DFT results

Crystal; Symmetry; Theory; Remark; Energy of mixing from BaPbO3 and BaSnO3 in the I4/mcm structure [meV/atom]
Ba2SnPbO6; I4/m; PBE; doubtful: the cell and its end members may not have kept one structure; 5.069